rhombohedral Lu₂AsBi [R-3m, rhombohedral]
functional: PBEsol
incompressibility: 73 GPa

HgZnTe2 [I-42d], at 4.5 GPa
functional: PET-OMAD-S (machine-learned potential)
remark: without LO-TO splitting
highest Γ-point phonon frequency: 218 1/cm

tetragonal ordered Ge₀.₂₅Si₀.₇₅ [I-42d, tetragonal], uniaxially strained by -1.5% along [100]
functional: HSE06
average volume per atom: 20.6 Å^3/atom

Al2SnSe [I-42d], +3% biaxial strain in the (110) plane
functional: r²SCAN+D3(BJ)-ATM
remark: doubtful
average high-frequency dielectric constant: 11.39
zero-frequency electronic refractive index (directional average): 3.375

orthorhombic MgCdZn₄Se₆ [Pmm2, orthorhombic]
functional: r2SCAN
minimum optical phonon frequency ω_min at the Γ point (imaginary modes negative): 36.39 1/cm
orientation-averaged phonon thermal conductivity at 300 K: 7.558 W/m·K
directionally averaged lattice thermal conductivity at 300 K without isotope scattering: 7.854 W/m·K

CaZn3Te4 [P-4m2]
functional: r2SCAN
electron band mass: 0.15 mₑ

monoclinic Bi₂InTe₃SeCl [Cm, monoclinic]
functional: PBEsol
arithmetic mean of the Voigt and Reuss shear moduli: 11.81 GPa
Young's modulus E in the Hill approximation: 30.47 GPa
maximum phonon frequency at Γ (simulation cell): 180.3 1/cm
Voigt-Reuss-Hill Poisson ratio ν_VRH: 0.290
speed of sound (longitudinal, polycrystalline): 2.377 km s⁻¹
polycrystalline shear wave velocity: 1.292 km s⁻¹

rhombohedral CdZn₄Se₂Te₃ [R3m, rhombohedral]
functional: SevenNet-l3i5 (machine-learned potential)
elastic stiffness coefficient c44: 15.80 GPa
Voigt-Reuss-Hill Poisson ratio ν_VRH: 0.326
speed of sound (longitudinal, polycrystalline): 3.628 km s⁻¹
polycrystalline shear wave velocity: 1.843 km s⁻¹
Debye temperature (elastic): 201.5 K